r²SCAN predicts that Mn2Co3 intermetallic in R-3m has a modulus of elasticity in shear of 102 GPa and a modulus of elasticity of 252 GPa.
r2SCAN+rVV10 gives the (40-1) surface of C9S in C2/m an E_surf of 0.18 J/m2.
r²SCAN predicts that a (21-31) slab of Ni3Pt4 intermetallic in R3 has an E_surf of 1.73 J/m2.
r²SCAN gives the (001) surface of V5B2As in I4/mcm a work function of 4.48 eV.
HSE gives AlMoO4F in C2/c a theoretical lowest direct bandgap of 5.51 eV, a calculated density of 3.50 g/cm^3 and an energy relative to the most stable decomposition products of 25 meV atom⁻¹.
r2SCAN+rVV10 predicts that Ta2O4(CO3) in P21/c has a heat of formation of -2.62 eV/atom.
r2SCAN+U+rVV10 gives Co2Sb2O5 in P-1 a volume per atom of 15.4 Å3/atom.
GGA-PBEsol gives the manganese aluminum carbide Mn2AlC in R-3m a heat of formation of -0.17 eV/atom.
r²SCAN gives a (132) slab of zinc manganese oxide ZnMn4O5 in I-4 an E_surf of 1.09 J/m2.
r²SCAN gives the potassium cobalt oxide KCo4O8 in I4/m an incompressibility of 186 GPa.
derived from the RPA on the volume (on r2SCAN's orbitals) predicts that BiInO3 in C2/c has a mass density ρ within the random phase approximation (RPA) of 8.53 g/cm^3.
r²SCAN gives MgCu2Ag in R-3 a heat of formation of -0.08 eV/atom.